DFT results

Calculations on Sr4SnP [P4/mmm] with r2SCAN yield an a of 5.392 Å and a cell parameter along the c axis of 7.644 Å.